Calculated properties

Si, defect pair of substitutional bismuth and substitutional sulfur, charge +1, atom: Bi with 3 Si at 2.63 Å and 1 S at 3.16 Å, part of the defect by HSE06 ΔSCF on r2SCAN geometries (remark: such values missed their lab check, which had only other elements; one k-point can split like atoms by about 0.3 eV; the frozen core may make Bi's shifts too large) -> Bi 4f binding energy minus that of bismuth substituting for silicon in charge state +1 -0.77 eV